DFT results

We ran r2SCAN+rVV10 on a free-standing (0001) film of 7 cation layers cut from wurtzite (P63mc) ZnO (2×2 cell, with 2 × (OH⁻ added on the positive face and H⁺ added on the negative face), doped with 1 Mg for Zn per 36 Å² cell, dopants in the middle layers) (remark: not checked against measurements) and found that its solution energy (taking up rock-salt MgO and giving off wurtzite ZnO) is 0.245 eV per Mg.

We ran r2SCAN+rVV10 on an isolated slab of 6 cation layers cleaved from bulk rutile TiO2 (P42/mnm) along the (110) plane (2×1 cell, bare, 1 Mg and 1 V_O per 38 Å² cell with Mg substituted for Ti, dopants in the middle layers) (remark: not checked against measurements) and found that its solution energy (taking up rock-salt MgO and giving off rutile TiO2) is 1.622 eV per Mg and its magnitude of the change in the vacuum-level step ΔE_vac due to doping is 0.34 eV.

We ran r2SCAN on r2SCAN+rVV10 geometries on an M-phase (P21/c) ZrO2 (-111) film with 6 layers of metal ions and vacuum on both sides (1 Zr of the outermost cation layer replaced by Mg, with 1 O vacancy, per 44 Å² cell, no adsorbates) (remark: not checked against measurements) and found that its ΔE_sol for host + rock-salt MgO → Mg-doped host + monoclinic ZrO2 is 0.366 eV per Mg and its dopant-induced shift in the vacuum-level step ΔE_vac (dopant side minus far side) is -0.24 eV.